{"compound": "amorphous InGaZnO4 with 6.9 OH per nm²", "system": "reaction O-H* + Ru(tmm)(CO)3 → O-Ru(CO)3(tmm·H)* (Ru(tmm)(CO)3 = tricarbonyl(trimethylenemethane)ruthenium) at a full inhibitor layer of (dimethylamino)trimethylsilane (bound by SiMe3(NMe2) + H* → SiC3H9* + C2H7N; 3.4 per nm²), 1.16 nm² cell", "method": "r2SCAN+rVV10", "remark": "not checked against measurements; a surface atom is drawn up, over an unknown barrier; from a constrained structure, not a true saddle; one patch of a glass that a learned potential made; the slab has a lower form", "apparent activation energy relative to the separated reactants [eV]": 2.91, "surface reaction barrier starting from the adsorbed state [eV]": 3.33, "change in transition-state energy due to the inhibitor (inhibited − uninhibited, most favorable site on each) [eV]": 2.62}
{"compound": "In2Sr", "space_group": "No. 194", "system": "r2SCAN structure", "method": "HSE06 + Boltzmann transport with a constant mean free path", "remark": "not checked against measurements", "[ρ(B) − ρ(0)]/ρ(0) (orbital, B ⊥ J, mean of three axes, Bλ = 100 T nm) [%]": 3.9, "[ρ(B) − ρ(0)]/ρ(0) (orbital, B ⊥ J, mean of three axes, Bλ = 1000 T nm) [%]": 150, "orbital Δρ∥/ρ0 averaged over three axes at Bℓ = 100 T·nm [%]": 0.98, "orbital Δρ∥/ρ0 averaged over three axes at Bℓ = 1000 T·nm [%]": 8.9}
{"compound": "tetragonal (P42/nmc) Hf0.5Zr0.5O2 with Ti on 6.25% of the cation sites", "system": "clamped to the polar phase's (111) plane at -2% biaxial strain, in its own lowest orientation, one quasi-random Hf15Zr15Ti2O64 cell", "method": "HSE06 on r2SCAN+rVV10 geometries", "remark": "the same calculation in r2SCAN+rVV10 missed its lab check; the tetragonal cell is distorted, and is tetragonal only on average", "relative energy with respect to the ferroelectric Pca2_1 film [meV per formula unit]": -15.6}
{"compound": "the gas-phase dissociative electron attachment e⁻ + Si(vinyl)2 → Si(vinyl)⁻ + C2H3", "method": "ωB97M-V//ωB97X-D3(BJ)", "remark": "not checked against measurements", "reaction threshold energy from thermochemistry at 0 K [eV]": 2.70}